polar orthorhombic (Pca21) HfO2 with Ca on 3.12% of the cation sites and compensating vacancies on 1.56% of the O sites, stress-free, one quasi-random Hf31CaO63 cell, uniform polarization reversal with the polar and spacer layers swapping roles by DFT-r2SCAN (remark: the same calculation in r2SCAN+rVV10 missed its lab check; another path to the same state is lower; real films switch at far lower fields) => Ec (intrinsic, max. path slope, forward) 15.1 MV/cm, Ec,int from the path's maximum slope, backward direction 12.9 MV/cm
Yb-doped wurtzite AlN with Yb on 4.17% of cation sites, stress-free, one quasi-random Al46Yb2N48 cell, uniform polarization reversal through the layered hexagonal structure by DFT (LDA) (remark: the same calculation in r2SCAN+rVV10 missed its lab check; real films switch at far lower fields) => Ec (intrinsic, max. path slope, forward) 26.4 MV/cm, Ec,int from the path's maximum slope, backward direction 26.4 MV/cm
Sc-doped wurtzite GaN with Sc on 33.3% of cation sites, (0001) film at -2% biaxial strain, one quasi-random Ga32Sc16N48 cell, uniform polarization reversal through the layered hexagonal structure by r2SCAN+rVV10 (remark: this method missed its lab check; real films switch at far lower fields) => Ec (intrinsic, max. path slope, forward) 33.7 MV/cm, Ec,int from the path's maximum slope, backward direction 33.8 MV/cm
Ba-doped polar orthorhombic HfO₂ (Pca2₁) with Ba on 3.12% of cation sites and charge-compensating vacancies on 1.56% of O sites, (001) film at -2% biaxial strain, one quasi-random Hf31BaO63 cell, uniform polarization reversal with the polar and spacer layers swapping roles by DFT (LDA) (remark: the same calculation in r2SCAN+rVV10 missed its lab check; real films switch at far lower fields) => Ec (intrinsic, max. path slope, forward) 16.6 MV/cm, Ec,int from the path's maximum slope, backward direction 14.1 MV/cm
Er-doped wurtzite GaN with Er on 50% of cation sites, stress-free, one quasi-random Ga24Er24N48 cell, uniform polarization reversal through the layered hexagonal structure by DFT-r2SCAN (remark: the same calculation in r2SCAN+rVV10 missed its lab check; real films switch at far lower fields) => Ec (intrinsic, max. path slope, forward) 13.6 MV/cm, Ec,int from the path's maximum slope, backward direction 13.8 MV/cm
wurtzite-structure GaN containing 16.7 at.% zinc and 16.7 at.% silicon relative to total cations, stress-free, one quasi-random Ga32Zn8Si8N48 cell, uniform polarization reversal through the layered hexagonal structure by DFT-r2SCAN (remark: the same calculation in r2SCAN+rVV10 missed its lab check; real films switch at far lower fields) => Ec (intrinsic, max. path slope, forward) 42.8 MV/cm, Ec,int from the path's maximum slope, backward direction 43.6 MV/cm
wurtzite-structure AlN containing 16.7 at.% magnesium and 8.33 at.% tantalum relative to total cations, (0001) film at +2% biaxial strain, one quasi-random Al36Mg8Ta4N48 cell, uniform polarization reversal through the layered hexagonal structure by DFT (LDA) (remark: the same calculation in r2SCAN+rVV10 missed its lab check; real films switch at far lower fields) => Ec (intrinsic, max. path slope, forward) 17.0 MV/cm, Ec,int from the path's maximum slope, backward direction 15.4 MV/cm
wurtzite AlN with Er on 50% of the cation sites, stress-free, one quasi-random Al24Er24N48 cell, uniform polarization reversal through the layered hexagonal structure by r2SCAN+rVV10 (remark: this method missed its lab check; real films switch at far lower fields) => Ec (intrinsic, max. path slope, forward) 14.3 MV/cm, Ec,int from the path's maximum slope, backward direction 14.5 MV/cm
polar orthorhombic (Pca21) Hf0.5Zr0.5O2 with Ge on 6.25% of the cation sites, (111) film at -2% biaxial strain, one quasi-random Hf15Zr15Ge2O64 cell, uniform polarization reversal with oxygen crossing the cation planes, through Pbcm by r2SCAN+rVV10 (remark: this method missed its lab check; real films switch at far lower fields) => Ec (intrinsic, max. path slope, forward) 16.7 MV/cm, Ec,int from the path's maximum slope, backward direction 15.3 MV/cm
ZrO₂:Ti (Pca2₁, Ti on 6.25% of cation sites), (001) film at -3% biaxial strain, one quasi-random Zr30Ti2O64 cell, uniform polarization reversal through the tetragonal structure by DFT-r2SCAN (remark: the same calculation in r2SCAN+rVV10 missed its lab check; real films switch at far lower fields) => Ec (intrinsic, max. path slope, forward) 12.1 MV/cm, Ec,int from the path's maximum slope, backward direction 12.2 MV/cm
Hf₀.₅Zr₀.₅O₂:Ce (Pca2₁, Ce on 25% of cation sites), stress-free, one quasi-random Hf12Zr12Ce8O64 cell, uniform polarization reversal through the tetragonal structure by DFT-PBEsol (remark: the same calculation in r2SCAN+rVV10 missed its lab check; real films switch at far lower fields) => Ec (intrinsic, max. path slope, forward) 4.4 MV/cm, Ec,int from the path's maximum slope, backward direction 4.1 MV/cm
B-doped wurtzite GaN with B on 4.17% of cation sites, stress-free, one quasi-random Ga46B2N48 cell, uniform polarization reversal through the layered hexagonal structure by DFT (LDA) (remark: the same calculation in r2SCAN+rVV10 missed its lab check; real films switch at far lower fields) => Ec (intrinsic, max. path slope, forward) 39.1 MV/cm, Ec,int from the path's maximum slope, backward direction 39.1 MV/cm
Al-doped polar orthorhombic (Pca2_1) Hf₀.₅Zr₀.₅O₂ with Al on 6.25% of cation sites, compensating vacancies on 1.56% and uncompensated vacancies on 1.56% of the O sites, stress-free, one quasi-random Hf15Zr15Al2O62 cell, uniform polarization reversal through the tetragonal structure by DFT-PBEsol (remark: the same calculation in r2SCAN+rVV10 missed its lab check; the tetragonal structure is distorted; real films switch at far lower fields) => Ec (intrinsic, max. path slope, forward) 11.1 MV/cm, Ec,int from the path's maximum slope, backward direction 5.4 MV/cm
Ga-doped wurtzite Al₀.₇₅Sc₀.₂₅N with Ga on 33.3% of cation sites, stress-free, one quasi-random Al20Ga16Sc12N48 cell, uniform polarization reversal through the layered hexagonal structure by DFT (LDA) (remark: the same calculation in r2SCAN+rVV10 missed its lab check; real films switch at far lower fields) => Ec (intrinsic, max. path slope, forward) 20.0 MV/cm, Ec,int from the path's maximum slope, backward direction 19.8 MV/cm
wurtzite Ga0.75Sc0.25N with In on 4.17% of the cation sites, stress-free, one quasi-random Ga34Sc12In2N48 cell, uniform polarization reversal through the layered hexagonal structure by DFT-PBEsol (remark: the same calculation in r2SCAN+rVV10 missed its lab check; real films switch at far lower fields) => Ec (intrinsic, max. path slope, forward) 23.4 MV/cm, Ec,int from the path's maximum slope, backward direction 23.4 MV/cm
ZrO₂:(La,Nb) in the polar Pca2₁ phase, on 6.25% and 6.25% of cation sites respectively, stress-free, one quasi-random Zr28La2Nb2O64 cell, uniform polarization reversal with the polar and spacer layers swapping roles by r2SCAN+rVV10 (remark: this method missed its lab check; real films switch at far lower fields) => Ec (intrinsic, max. path slope, forward) 6.7 MV/cm, Ec,int from the path's maximum slope, backward direction 8.1 MV/cm
HfO₂:Ce (Pca2₁, Ce on 9.38% of cation sites), stress-free, one quasi-random Hf29Ce3O64 cell, uniform polarization reversal through the tetragonal structure by r2SCAN+rVV10 (remark: this method missed its lab check; real films switch at far lower fields) => Ec (intrinsic, max. path slope, forward) 15.7 MV/cm, Ec,int from the path's maximum slope, backward direction 14.7 MV/cm
polar orthorhombic (Pca21) ZrO2 with La on 6.25% of the cation sites and compensating vacancies on 1.56% of the O sites, with the dopants filling adjacent cation planes in turn, normal to the polar phase's c axis, stress-free, Zr30La2O63 cell, uniform polarization reversal with the polar and spacer layers swapping roles by r2SCAN+rVV10 (remark: this method missed its lab check; real films switch at far lower fields) => Ec (intrinsic, max. path slope, forward) 8.4 MV/cm, Ec,int from the path's maximum slope, backward direction 7.8 MV/cm
wurtzite AlN with Zn on 25% of the cation sites and Ta on 12.5% of the cation sites, stress-free, one quasi-random Al30Zn12Ta6N48 cell, uniform polarization reversal through the layered hexagonal structure by DFT-PBEsol (remark: the same calculation in r2SCAN+rVV10 missed its lab check; real films switch at far lower fields) => Ec (intrinsic, max. path slope, forward) 16.5 MV/cm, Ec,int from the path's maximum slope, backward direction 16.5 MV/cm
polar orthorhombic (Pca21) ZrO2 with Y on 3.12% of the cation sites, Sc on 3.12% of the cation sites and compensating vacancies on 1.56% of the O sites, stress-free, one quasi-random Zr30YScO63 cell, uniform polarization reversal with oxygen crossing the cation planes, through Pbcm by DFT-PBEsol (remark: the same calculation in r2SCAN+rVV10 missed its lab check; real films switch at far lower fields) => Ec (intrinsic, max. path slope, forward) 15.2 MV/cm, Ec,int from the path's maximum slope, backward direction 14.8 MV/cm
Ga-doped polar orthorhombic Hf₀.₅Zr₀.₅O₂ (Pca2₁) with Ga on 6.25% of cation sites and charge-compensating vacancies on 1.56% of O sites, (001) film at -3% biaxial strain, one quasi-random Hf15Zr15Ga2O63 cell, uniform polarization reversal through the tetragonal structure by DFT-PBEsol (remark: the same calculation in r2SCAN+rVV10 missed its lab check; real films switch at far lower fields) => Ec (intrinsic, max. path slope, forward) 10.3 MV/cm, Ec,int from the path's maximum slope, backward direction 9.2 MV/cm
polar Pca2₁ HfO₂ with cation-site V and anion-site N fractions of 6.25% and 3.12% respectively, stress-free, one quasi-random Hf30V2O62N2 cell, uniform polarization reversal with the polar and spacer layers swapping roles by DFT-r2SCAN (remark: the same calculation in r2SCAN+rVV10 missed its lab check; real films switch at far lower fields) => Ec (intrinsic, max. path slope, forward) 14.2 MV/cm, Ec,int from the path's maximum slope, backward direction 13.8 MV/cm
polar orthorhombic (Pca21) HfO2 with Sn on 18.8% of the cation sites, stress-free, one quasi-random Hf26Sn6O64 cell, uniform polarization reversal with the polar and spacer layers swapping roles by DFT (LDA) (remark: the same calculation in r2SCAN+rVV10 missed its lab check; real films switch at far lower fields) => Ec (intrinsic, max. path slope, forward) 12.0 MV/cm, Ec,int from the path's maximum slope, backward direction 12.3 MV/cm
ZrO₂:Sn (Pca2₁, Sn on 3.12% of cation sites), stress-free, one quasi-random Zr31SnO64 cell, uniform polarization reversal through the tetragonal structure by DFT-PBEsol (remark: the same calculation in r2SCAN+rVV10 missed its lab check; real films switch at far lower fields) => Ec (intrinsic, max. path slope, forward) 10.4 MV/cm, Ec,int from the path's maximum slope, backward direction 10.5 MV/cm
polar orthorhombic (Pca21) ZrO2 with Sc on 6.25% of the cation sites and compensating vacancies on 1.56% of the O sites, (111) film at +2% biaxial strain, one quasi-random Zr30Sc2O63 cell, uniform polarization reversal through the tetragonal structure by DFT-r2SCAN (remark: the same calculation in r2SCAN+rVV10 missed its lab check; real films switch at far lower fields) => Ec (intrinsic, max. path slope, forward) 5.2 MV/cm, Ec,int from the path's maximum slope, backward direction 5.6 MV/cm
polar orthorhombic (Pca21) ZrO2 with Ce on 3.12% of the cation sites, stress-free, one quasi-random Zr31CeO64 cell, uniform polarization reversal through the tetragonal structure by DFT (LDA) (remark: the same calculation in r2SCAN+rVV10 missed its lab check; real films switch at far lower fields) => Ec (intrinsic, max. path slope, forward) 9.7 MV/cm, Ec,int from the path's maximum slope, backward direction 9.7 MV/cm
wurtzite-structure GaN containing 12.5 at.% magnesium and 12.5 at.% silicon relative to total cations, stress-free, one quasi-random Ga36Mg6Si6N48 cell, uniform polarization reversal through the layered hexagonal structure by DFT-PBEsol (remark: the same calculation in r2SCAN+rVV10 missed its lab check; real films switch at far lower fields) => Ec (intrinsic, max. path slope, forward) 40.4 MV/cm, Ec,int from the path's maximum slope, backward direction 40.6 MV/cm
Mg-doped polar orthorhombic HfO₂ (Pca2₁) with Mg on 3.12% of cation sites and charge-compensating vacancies on 1.56% of O sites, (001) film at -1% biaxial strain, one quasi-random Hf31MgO63 cell, uniform polarization reversal with oxygen crossing the cation planes, through Pbcm by r2SCAN+rVV10 (remark: this method missed its lab check; real films switch at far lower fields) => Ec (intrinsic, max. path slope, forward) 17.6 MV/cm, Ec,int from the path's maximum slope, backward direction 17.5 MV/cm
polar orthorhombic (Pca21) HfO2 with Gd on 6.25% of the cation sites, Ti on 3.12% of the cation sites and compensating vacancies on 1.56% of the O sites, stress-free, one quasi-random Hf29Gd2TiO63 cell, uniform polarization reversal with oxygen crossing the cation planes, through Pbcm by DFT-PBEsol (remark: the same calculation in r2SCAN+rVV10 missed its lab check; real films switch at far lower fields) => Ec (intrinsic, max. path slope, forward) 17.1 MV/cm, Ec,int from the path's maximum slope, backward direction 19.4 MV/cm
B-doped wurtzite AlN with B on 4.17% of cation sites, stress-free, one quasi-random Al46B2N48 cell, uniform polarization reversal through the layered hexagonal structure by DFT-PBEsol (remark: the same calculation in r2SCAN+rVV10 missed its lab check; real films switch at far lower fields) => Ec (intrinsic, max. path slope, forward) 29.5 MV/cm, Ec,int from the path's maximum slope, backward direction 29.5 MV/cm
wurtzite Al0.67Sc0.33N with In on 8.33% of the cation sites, stress-free, one quasi-random Al28Sc16In4N48 cell, uniform polarization reversal through the layered hexagonal structure by DFT (LDA) (remark: the same calculation in r2SCAN+rVV10 missed its lab check; real films switch at far lower fields) => Ec (intrinsic, max. path slope, forward) 10.3 MV/cm, Ec,int from the path's maximum slope, backward direction 10.7 MV/cm
Lu-doped wurtzite AlN with Lu on 8.33% of cation sites, (0001) film at +2% biaxial strain, one quasi-random Al44Lu4N48 cell, uniform polarization reversal through the layered hexagonal structure by DFT-PBEsol (remark: the same calculation in r2SCAN+rVV10 missed its lab check; real films switch at far lower fields) => Ec (intrinsic, max. path slope, forward) 23.5 MV/cm, Ec,int from the path's maximum slope, backward direction 23.5 MV/cm